Computed values

With r2SCAN, we obtain for Cs3TlF4 in R3m, rhombohedral (remark: without LO-TO splitting) a maximum zone-center phonon frequency (no LO-TO splitting) of 215 cm-1.
Calculations on InGaAl2N4 in I-4, tetragonal (+3% biaxial (001) strain at constant perpendicular cell length) with CHGNet 0.3.0 (machine-learned potential) (remark: without LO-TO splitting) yield a maximum zone-center phonon frequency (no LO-TO splitting) of 562 cm-1.